DFT results

crystal & system & theory & remark & result \\
\hline
(101)-oriented α-cristobalite SiO2 with a single-silanol surface concentration of 4.9 × 10¹⁴ cm⁻² & O atom (in C6H20GeHfN3O3; bonded to Ge and Hf; accepting an H bond from O) of the adsorbed product of the step Ge-O-H* + Hf(NMe2)4 → Ge-O-Hf(NMe2)3* + HNMe2 (earlier: GeCl4 binds at O-H and loses Cl as HCl, then H2O replaces the grafted group's Cl with OH, releasing HCl (three times)), adsorption density 0.61 nm⁻² & r²SCAN ΔSCF on r²SCAN+rVV10 geometries & its lab check passed, but had no case like this; the product may have lower forms & O 1s XPS peak position on a binding-energy scale zeroed at the adsorbate-free surface's vacuum level and calibrated with one measured line 536.30 eV; ΔBE(O 1s) vs. the substrate peak -1.67 eV; initial-state term of ΔE_B(O 1s) relative to the substrate line -0.66 eV; final-state relaxation term in BE(O 1s) − BE(substrate O 1s) -1.01 eV \\
hydroxylated monoclinic HfO2(-111) surface (2.3 terminal OH/nm², 2.3 bridging OH/nm²) & O atom (in C6H18HfN3O3; bonded to C, O and Hf) of the adsorbed product of the step O-Hf(NMe2)3* + O3 → O-Hf(NMe2)2(NMeCH2-OOOH)* (earlier: Hf(NMe2)4 binds at O-H and loses NMe2 as HNMe2), adsorption density 0.76 nm⁻² & PBEsol ΔSCF on r²SCAN+rVV10 geometries & its lab check passed, but had no case like this; the product may have lower forms; less sure, as electrons probably drifted into a level that the hole pulls down & O 1s XPS peak position on a binding-energy scale zeroed at the adsorbate-free surface's vacuum level and calibrated with one measured line 538.35 eV; ΔBE(O 1s) vs. the substrate peak 3.00 eV \\
hydroxylated α-Al2O3(0001) slab carrying 15.3 bridging OH groups per square nanometer of surface & O atom (in C2H6AlO; bonded to H and Al; accepting an H bond from O) of the adsorbed product of the step O-AlEt2* + H2O → O-AlEt(OH)* + C2H6 (earlier: AlEt3 monomer binds at O-H and loses Et as C2H6), adsorption density 0.73 nm⁻² & r²SCAN ΔSCF on r²SCAN+rVV10 geometries & its lab check passed, but had no case like this; the product may have lower forms & O 1s XPS peak position on a binding-energy scale zeroed at the adsorbate-free surface's vacuum level and calibrated with one measured line 535.89 eV; ΔBE(O 1s) vs. the substrate peak 1.65 eV; initial-state term of ΔE_B(O 1s) relative to the substrate line 0.54 eV; final-state relaxation term in BE(O 1s) − BE(substrate O 1s) 1.11 eV \\